Computed values

At the GFN1-xTB (tight binding) level, Mo1 S4 Zr1 (Cm) (remark: doubtful: it relaxed to a cell whose proportions differ from the given one's by over 8%) shows a mean atomic volume of 19.4 Å3/atom.